Task: estimate the transition-state theory on r2SCAN+rVV10 result for MoO2Cl2 adsorbed on a full inhibitor layer of iodoethane (bound by EtI → C2H5* + I*; 2.6 per nm²), less one molecule per cell, on bare Mo(110) surface (1.54 nm² supercell) (remark: not checked against measurements; with estimated vibrations).
Answer: activation energy of non-dissociative desorption at 400 °C (Arrhenius) 3.63 eV, log10 of the pre-exponential factor for molecular desorption in s⁻¹ at 400 °C 18.2, 250 °C rate constant for desorption as the intact molecule, as log10(k/s⁻¹) -16.9, 400 °C rate constant for desorption as the intact molecule, as log10(k/s⁻¹) -9.0 and 550 °C rate constant for desorption as the intact molecule, as log10(k/s⁻¹) -4.1

Task: estimate the rev-vdW-DF2//r2SCAN+rVV10 result for tricarbonyl(trimethylenemethane)ruthenium adsorbed on a full inhibitor layer of butanethiol (bound by BuSH + OH* → C4H9S* + H2O; 4.1 per nm²), less one molecule per cell, on native oxide of molybdenum, modeled as amorphous MoO₃ with 4.1 OH per nm² (1.46 nm² supercell) (remark: not checked against measurements; one patch of a glass that a learned potential made).
Answer: molecular adsorption energy, E(surface + molecule) − E(surface) − E(molecule) -0.70 eV

Q: What does transition-state theory on optB88-vdW//r2SCAN+rVV10 give for the reaction Ru(C5H5)Et(CO)2* + H2 → RuHEt(CO)2* + CpH on amorphous Si3N4 with 4.3 NH2 and 4.3 NH per nm², carrying the product of RuCpEt(CO)2 → RuC9H10O2* (with new covalent bonds) (in-plane cell area 1.16 nm², pressure of the gas 10 Pa) (remark: not checked against measurements; its edge-sharing tetrahedra may be unusually reactive; one patch of a glass that a learned potential made; the reference surface relaxed to a lower form; the slab has a lower form)?
A: The Arrhenius activation energy of the reaction from the adsorbed state at 250 °C is 1.71 eV, the lg(k/s⁻¹) for the reaction starting from the adsorbed state, 250 °C is -5.2, the log10 of the rate constant of the reverse reaction in s⁻¹ at 250 °C is 9.5, the Arrhenius desorption energy E_des of the gaseous product, T = 250 °C is 0.70 eV, the log10 k in s⁻¹ for the product desorption step at 250 °C is 10.7 and the log10 of the probability of reaction per gas-surface collision at 250 °C is -18.0.

Q: What does ωB97M-V//r2SCAN+rVV10 give for the reaction O-H* + Hf(NMe2)4 → O-Hf(NMe2)3* + HNMe2 (Hf(NMe2)4 = tetrakis(dimethylamido)hafnium) at a full inhibitor layer of butanoic acid (bound by nPrCOOH + OH* → C4H7O2* + H2O; 5.0 per nm²), less one molecule per cell, on non-crystalline HfO₂ with 6.7 surface OH groups per square nanometer (1.19 nm² supercell) (remark: not checked against measurements; a surface atom is drawn up, over an unknown barrier; an unconfirmed saddle; one patch of a glass that a learned potential made; the top may be a constrained point on the way into the layer)?
A: The energy of the transition state with respect to the separated reactants is 0.28 eV, the E_TS − E_IS, with the adsorbed state as initial state (IS) is 1.28 eV and the change in transition-state energy on inhibition, inhibited minus uninhibited, most favourable site on each surface is 2.41 eV.

Task: estimate the optB88-vdW//r2SCAN+rVV10 result for the reaction O-H* + Mn(iPr-amd)2 → O-Mn(iPr-amd)* + HiPr-amd (Mn(iPr-amd)2 = bis(N,N'-diisopropylacetamidinato)manganese) at a full inhibitor layer of (dimethylamino)trimethylsilane (bound by SiMe3(NMe2) + H* → SiC3H9* + C2H7N; 2.8 per nm²), less one molecule per cell, on non-crystalline SiO₂ with 4.1 surface OH groups per square nanometer (1.45 nm² supercell) (remark: not checked against measurements; crowded by its periodic images; one patch of a glass that a learned potential made; the slab has a lower form).
Answer: E_TS − E_IS, with the adsorbed state as initial state (IS) 0.65 eV

Q: What does transition-state theory on ωB97M-V//r2SCAN+rVV10 give for the reaction [C6H5N]H* + Ru(EtCp)2 → [C6H5N]Ru(EtCp)* + EtCpH (Ru(EtCp)2 = bis(ethylcyclopentadienyl)ruthenium) at a full inhibitor layer of aniline (bound by aniline → C6H6N* + H*; 2.7 per nm²), less one molecule per cell, on clean a-Al₂O₃ surface (in-plane cell area 1.11 nm², pressure of the gas 10 Pa) (remark: not checked against measurements; crowded by its periodic images; one patch of a glass that a learned potential made; with estimated vibrations)?
A: The Arrhenius activation energy of the reaction from the adsorbed state at 250 °C is 4.19 eV and the lg(k/s⁻¹) for the reaction starting from the adsorbed state, 250 °C is -26.7.

Task: estimate the transition-state theory on r2SCAN+rVV10 result for H2 adsorbed on amorphous Ta2O5 with 4.7 OH per nm², carrying the product of O-H* + Mo(NMe2)4 → O-Mo(NMe2)3* + HNMe2 (with further changes of bonds) (1.27 nm² cell, gas at 10 Pa) (remark: not checked against measurements; one patch of a glass that a learned potential made; the precursor's own reaction is doubtful; the slab has a lower form).
Answer: log10 of the equilibrium site occupancy (fraction of sites) by the intact molecule at 250 °C, neglecting reactions -7.8

Q: What does transition-state theory on rev-vdW-DF2//r2SCAN+rVV10 give for the reaction C7H18NSi* → CH2* + C6H16NSi* at a full inhibitor layer of (diethylamino)trimethylsilane (bound by SiMe3(NEt2) → SiC7H18N* + ½ H2; 1.9 per nm²) on bare Ru(0001) (1.57 nm² cell) (remark: r2SCAN+rVV10 missed its lab check on layers' densities and losses; with estimated vibrations)?
A: The Arrhenius E_a,fwd at 250 °C is 0.24 eV, the 250 °C rate constant in the forward direction, as log10(k/s⁻¹) is 10.6 and the log10 of the forward rate per site in s⁻¹ at 250 °C, ignoring the reverse reaction is 10.6.